Computed values

formula  space group  method  shortest distance from Ag to another atom [Å]
YAgAl  C2/m  r2SCAN  2.621